Computed values

[r²SCAN] ordered Zr0.5Ti1.5VC3 in C2/m, Pb at the vanadium position, sublattice concentration 1/6: lattice constant a = 10.28 Å, lattice constant b = 3.119 Å, lattice constant c = 8.756 Å, mean distance from the doped site to its 6 nearest neighbours = 2.317 Å, change in volume per atom = 3.765 %
[PET-OMat-S (machine-learned potential)] Fe2NiAs in I4/mmm: elastic constant C11 = 165.9 GPa, elastic constant C12 = 175.9 GPa, elastic constant C13 = 93.88 GPa, elastic constant C33 = 183.4 GPa, elastic constant C44 = 55.75 GPa
[BEEF-vdW] Ca2Ni in Pnma (remark: doubtful: it includes the strain energy of another functional's geometry): energy of formation = -0.14 eV per atom
[HSE] Ba2Sr7 in P-31m, neutral antisite Ba on the Sr sublattice (next to 2 Ba and 10 Sr), 27-atom host supercell, Sr-rich regime (remark: doubtful: it includes the strain energy of another functional's geometry): defect formation energy = -0.08 eV
[DFT-LDA] La3YGa4 in P4/mmm, neutral vacancy on the La sublattice (8-fold site), 32-atom supercell, referenced to the pure elements (remark: doubtful: it includes the strain energy of another functional's geometry): defect formation energy = 2.85 eV
[r²SCAN+SOC] Hf2N(10-10) surface in P-3m1, 13.9 Å thick: work function = 3.67 eV
[r²SCAN] Mg3RhCu2(10-10) surface in P-3m1, 11.4 Å thick: surface energy = 1.30 J/m²
[HSEsol] Cu2ZrSSeTe(001) surface in C2/m, 21.1 Å thick: calculated smallest direct gap = 0.955 eV
[GGA-PBEsol] CaNi4Au8 in C2/m, Pt at the Au position (14-fold site), sublattice concentration 1/16: density of states within about 0.4 eV of the Fermi level = 0.810 states/eV per atom
[r²SCAN] HfZr2Ru3Ge2Si in Amm2 (remark: doubtful: the cell and its end members may not have kept one structure): energy of mixing from Hf3Ru3Ge2Si and Zr3Ru3Ge2Si in the P-62m structure = 0.195 meV/atom
[r²SCAN+rVV10] Ti3AlC2 in P63/mmc, Sn substituting for Ti (3-fold site), 1 in 24: density of states within about 0.4 eV of the Fermi level = 0.295 states/eV per atom
[GGA-PBEsol] La2Au3AgSi4 in P-4m2, neutral interstitial O, 30-atom supercell, referenced to the pure elements: defect formation energy = -2.28 eV